crystal  space group  case  functional  remark  variation in defect formation energy with Fermi level at the top of the valence band, charge state +2, isotropic volume change of -1.5% [meV]  variation in defect formation energy with Fermi level at the top of the valence band, charge state +2, isotropic volume change of +1.5% [meV]  ΔE_form (-2% biaxial strain, (001) plane, q = +2, EF at VBM) [meV]  ΔE_form (+2% biaxial strain, (001) plane, q = +2, EF at VBM) [meV]  ΔEf (q = +2, EF = E_VBM) at -1% strain under uniaxial stress along [100] [meV]  ΔEf (q = +2, EF = E_VBM) at +1% strain under uniaxial stress along [100] [meV]
monoclinic hafnium oxide  P21/c  C interstitial (C_i), lowest-energy configuration for each charge state  HSE06  not checked against measurements  95  -125  199  -274  -7  -1